Simulation summary

crystal & space group & theory & D$_{calc}$ [g/cc] & cohesive energy of the solid [eV atom⁻¹] \\
\hline
MgBe2O3 & P3m1 & r2SCAN & 2.95 & 5.71 \\